DFT results

| Crystal | System | Method | Remark | Result |
|---|---|---|---|---|
| Si(100)-(2×1):NH2,H with one NH2 and one H per dimer and the NH2 groups aligned along one side of the row | reaction N-H* + SiH2Cl2 → N-SiH2Cl* + HCl (first ligand exchange), cell cross-section 1.18 nm² parallel to the surface | r2SCAN+rVV10 | not checked against measurements | pre-reaction adsorption energy, negative when bound -0.31 eV; reaction energy with both reactants and products at infinite separation 0.12 eV; best-site reaction energy including product desorption, from separated reactants to separated products (best of the sites found) 0.06 eV; reaction energy from separated reactants to adsorbed products, before desorption -0.18 eV; desorption energy of the gas-phase product 0.30 eV |
| single-silanol-terminated (101) surface of α-cristobalite SiO2 with a hydroxyl density of 4.9 nm⁻² | etch step (*O)2(*S)SiF + H2O(g) → (*O)2SiF(OH) + *SH (H2O breaking the Si-S back bond; S in place of one of the site's O neighbours), computational cell spanning 1.63 nm² in the surface plane | HSE06-D3(BJ)//r2SCAN+rVV10 with a CCSD(T) cluster correction | not checked against measurements | initial-state adsorption energy Ead (negative for binding) -0.58 eV; E_rxn (product minus isolated reactants) 0.36 eV |